Calculated properties

We ran binary-encounter-Bethe (BEB) theory on G0W0 levels//ωB97X-D3(BJ) on gaseous SnCl2(CO) (name: carbonyldichlorotin) (remark: not checked against measurements) and found that its total electron-impact ionization cross section at 10 eV is 0.0112 Å², its total electron-impact ionization cross section at 12 eV is 0.599 Å², its total electron-impact ionization cross section at 15 eV is 2.69 Å², its total electron-impact ionization cross section at 20 eV is 6.03 Å², its total electron-impact ionization cross section at 30 eV is 10.5 Å² and its total electron-impact ionization cross section at 50 eV is 13.7 Å². We ran DFT-HSE06 on a Fe_i center in baddeleyite-type HfO2 (lowest-energy structure taken separately for each charge) (remark: the supercell may bias an open shell's anisotropy; not checked against measurements) and found that its change in formation energy at a hydrostatic volume change of -1.5% (charge +2, Fermi level at the valence band top) is 122 meV, its change in formation energy at a hydrostatic volume change of +1.5% (charge +2, Fermi level at the valence band top) is -154 meV, its change in formation energy at -2% biaxial strain in the (001) plane (charge +2, Fermi level at the valence band top) is 186 meV, its change in formation energy at +2% biaxial strain in the (001) plane (charge +2, Fermi level at the valence band top) is -266 meV, its change in formation energy at -1% strain under uniaxial stress along [100] (charge +2, Fermi level at the valence band top) is -15 meV and its change in formation energy at +1% strain under uniaxial stress along [100] (charge +2, Fermi level at the valence band top) is 5 meV. When a Tc_Si center in alpha-quartz SiO2 [P3221] (charge -1, spin 2, about C2 symmetry, nucleus: Tc with 4 O at 1.93 to 1.97 Å, part of the defect and with the most spin) is calculated with PBEsol on HSE06 geometries (remark: not checked against measurements), the quadrupole coupling eQVzz/h of ⁹⁹Tc is -52.8 MHz. We ran DFT-r2SCAN on Er-doped polar orthorhombic Hf0.5Zr0.5O2 (Pca2₁) with Er on 6.25% of cation sites and charge-compensating vacancies on 1.56% of O sites ((111)-oriented film at +2% epitaxial strain, biaxial, one Hf15Zr15Er2O63 special quasirandom structure, uniform switching through the t-phase) (remark: the same calculation in r2SCAN+rVV10 missed its lab check; real films switch at far lower fields) and found that its intrinsic coercive field from the path's steepest slope (forward) is 7.0 MV/cm and its intrinsic coercive field from the path's steepest slope (backward) is 5.9 MV/cm. When the removal of one surface atom as RhCl3(g) on clean Rh(100) surface after uptake of 7.0 Cl atoms/nm² (surface area of 1.15 nm² per cell) is calculated with r²SCAN+rVV10 (remark: not checked against measurements; an upper bound; its electronic state is in doubt; r2SCAN+rVV10's magnetism here may be an artefact), the removal energy (at the easiest site found, with any ligands taken from the surface) is 7.08 eV. We ran rev-vdW-DF2 on Ir(acac)(CO)(a) → Ir(acac)(a) + CO(a) at Ir(100) (acac: acetylacetonate) (remark: this method missed its lab check) and found that its activation barrier from the adsorbed reactant is 0.34 eV. When gaseous HfF4(PH3) (name: tetrafluoro(phosphine)hafnium) is calculated with binary-encounter-Bethe (BEB) theory on G0W0 levels//ωB97X-D3(BJ) (remark: not checked against measurements), the peak total electron-impact ionization cross section is 12.6 Å² and the electron energy at the peak of the ionization cross section is 98 eV. We ran ωB97M-V//ωB97X-D3(BJ) on the metathesis reaction ZrF4 + BCl3 → ZrClF3 + BCl2F in the gas phase (remark: not checked against measurements) and found that its transition-state enthalpy at 298 K (relative to the separated reactants, singlet path, step 2 of 2) is -41.8 kJ/mol. When CH3CH2I* → C2H5* + I* on Ru(0001) precovered with 2.9 tmm nm⁻² (1.02 nm² cell, tmm: trimethylenemethane) is calculated with RPBE//rev-vdW-DF2, the reverse activation barrier from the separately adsorbed products is 1.97 eV and the energy of the transition state relative to the gas-phase reactant is 2.53 eV. When a B_Si center in HfSiO4 [I41/amd] (total magnetic moment 1 μB for q = 0 and 0 μB for q = -1) is calculated with DFT-r2SCAN (remark: from an extrapolated curve; such barriers missed their lab check, and real ones can be far lower), the classical capture barrier from the configuration-coordinate curves (hole capture at charge -1) is 0.00 eV and the Marcus capture barrier (hole capture at charge -1) is 0.01 eV. When atomic site-swapping disorder in VSi2 [P6222] (long-range order parameter S = 0.50 (S = 1 fully ordered, S = 0 fully random), ferromagnetic starting moments) is calculated with DFT-PBEsol (remark: the lattice partly rebuilt itself on relaxing; a cell changed shape, which a film might not allow), the density of states at the Fermi level is 0.54 states/(eV atom) and the energy above the perfect crystal is 0.354 eV/atom. We ran DFT-HSE06 on Pt on Si's site next to S on Si's site in diamond cubic Si [Fd-3m] (net spin 1 μB at charge +1 and 2 μB at charge 0) (remark: the spin is unsure; such values missed their lab check) and found that its emission width at 0 K (electron capture at charge +1) is 0.12 eV. When a C atom (bonded to 3 H and C; one of 4 alike) of intact adsorbed Zr(NEtMe)4 on bare Mo(110) (coverage 0.65 per nm²) is calculated with r²SCAN ΔSCF on r²SCAN+rVV10 geometries (remark: not checked against measurements), the initial-state part of the C 1s shift (relative to C bonded to 3 H and C in gaseous Zr(NEtMe)4, after adding the adsorbate-free surface's work function) is 1.69 eV. When zinc-blende SiC (3C, F-43m) with 3.12% Mn substitution on the C sublattice (1.5×10²¹ dopants/cm³) (supercell with periodic neutral dopants, lattice constants from r2SCAN for the undoped host, m site, no spin-orbit) is calculated with DFT-r2SCAN (remark: not checked against measurements; another form is close in energy, and other methods may prefer it; the valence band edge is ill-defined), the mean energy of the minority-spin Mn d level in the conduction band (above the valence band edge) is 3.35 eV, the bottom of the minority-spin Mn d level in the conduction band (above the valence band edge) is 2.00 eV, the top of the minority-spin Mn d level in the conduction band (above the valence band edge) is 4.69 eV, the filling of the minority-spin Mn d level in the conduction band is 0.0 % and the share on Mn of the minority-spin Mn d level in the conduction band is 42 %. We ran HSE06 on r²SCAN geometries on a Zn atom (bonded to 4 O; to 5 O without the defect; 3.33 Å from the defect) at interstitial H (charge -1; as a hydroxyl; nearest metals Ga at 2.3 Å, Zn at 2.4 Å, In at 2.7 Å, Zn at 2.8 Å and In at 2.9 Å) in amorphous In-Ga-Zn oxide (In:Ga:Zn = 5:1:3) (remark: such values missed their lab check; a learned potential made the glass; it may ionize in a larger cell; metals trap two of the electrons, and in HSE06 such forms are almost never as stable as charge +1; includes a lasting rearrangement of the glass) and found that its quadrupole coupling C_Q of ⁶⁷Zn is -31.8 MHz. We ran PBEsol ΔSCF on r²SCAN+rVV10 geometries on a C atom (bonded to H and 2 C, and to Si of the surface) of intact adsorbed Ru(EtCp)2 on bare Si0.5Ge0.5(100) slab with surface dimers buckled in a p(2 × 2) pattern (θ = 0.82 nm⁻²) (remark: not checked against measurements; one random arrangement of the alloy; partly dissociated, with a bond stretched by over 18%) and found that its core-level C 1s binding-energy shift (relative to C bonded to H, 2 C and Ru in gaseous Ru(EtCp)2, 1.43, 1.43 and 2.18 Å from its heavy neighbours) is -0.54 eV. When Si(OH)3–N(CH3)SiH3 + H3O⁺(aq) (Si–N acid hydrolysis, SiCN cluster model) (associative pathway, 3 additional explicit waters, etchant concentration 1 mol/L) is calculated with r²SCAN-D4/SMD//B3LYP-D4 (remark: this method missed its lab check), the Gibbs energy of the reactant complex relative to the separated reactants (25 °C) is 11.4 kJ/mol, the Gibbs energy of the first transition state relative to the separated reactants (Si-O forms, 25 °C) is 30.5 kJ/mol, the Gibbs energy of the intermediate relative to the separated reactants (adduct, 25 °C) is 16.5 kJ/mol, the Gibbs energy of the second transition state relative to the separated reactants (Si-N breaks and H transfer, 25 °C) is 27.9 kJ/mol and the Gibbs energy of the product complex relative to the separated reactants (25 °C) is -52.1 kJ/mol. We ran DFT-r2SCAN on Cl bound to the Si vacancy in Ni3Si [Pm-3m] (remark: not checked against measurements; the small cell strains the interstitial, raising its energy) and found that its log10 of the vacancies per host atom needed to trap half of the Cl (100 °C) is -78.0, its log10 of the vacancies per host atom needed to trap half of the Cl (400 °C) is -43.3 and its log10 of the vacancies per host atom needed to trap half of the Cl (800 °C) is -27.2. When (Mg, Hf) co-doped layered hexagonal AlN with 8.33% Mg and 8.33% Hf on the cation sites, layers held flat (εxx = εyy = -2% referred to the wurtzite phase's (0001) plane, one SQS realization, Al40Mg4Hf4N48) is calculated with DFT-r2SCAN (remark: not checked against measurements), the lattice constant a is 3.111 Å and the lattice constant c is 4.624 Å. When an In atom (bonded to 5 O; 3.98 Å from the defect) at an O vacancy (charge 0; the missing O was bonded to 1 In, 2 Ga and 1 Zn; nearest metals Ga at 1.6 Å, Ga at 1.6 Å, In at 2.2 Å, Zn at 2.4 Å and In at 3.7 Å) in amorphous In-Ga-Zn oxide (In:Ga:Zn = 2:1:1) is calculated with LAK on r²SCAN geometries (remark: such values missed their lab check, which had only other elements; a learned potential made the glass), the quadrupole coupling C_Q of ¹¹⁵In is -213 MHz. When the reactant complex of the gas-phase oxidative addition MoHCp(CO)2 + CH3OH → MoH2(CH3O)Cp(CO)2 (singlet spin state) is calculated with ωB97X-D3(BJ), the entropy at 298 K and 1 bar relative to the separated reactants is -163.5 J/(mol K) and the total Hirshfeld charge on the first reactant's atoms is -0.19 e. When O interstitial in 3:1:2 (In:Ga:Zn) amorphous In-Ga-Zn oxide is calculated with DFT-r2SCAN (remark: a learned potential made the glass; not checked against measurements; it may sooner change its charge at some sites; a lower hop is often missed; the sites that gave a value needn't be typical), the standard deviation over sites of the lowest single-hop barrier (charge -2, the spare oxide ion moves on) is 0.35 eV. We ran RPBE ΔSCF on r²SCAN+rVV10 geometries on a surface Cu atom (bonded to 9 Cu, and to Cl of the adsorbate; 0.1 Å above the adsorbate-free surface's top heavy atom; one of 3 alike) beside the adsorbed product of the step AlCl3 → AlCl2* + Cl* on adsorbate-free Cu(111) (θ = 1.14 nm⁻²) (remark: its lab check passed, but had no case like this; the product may have lower forms) and found that its core-level Cu 2p3/2 binding energy (from the Fermi level, calibrated to one measured line) is 932.55 eV and its core-level Cu 2p3/2 binding-energy shift (relative to the substrate's own line) is -0.26 eV. When the TaI5 + PH3 → Ta(PH2)I4 + HI TS (protolysis, gas phase) (singlet pathway) is calculated with ωB97X-D3(BJ), the magnitude of the imaginary frequency is 42 cm-1 and the total Hirshfeld charge on the first reactant's atoms is 0.03 e.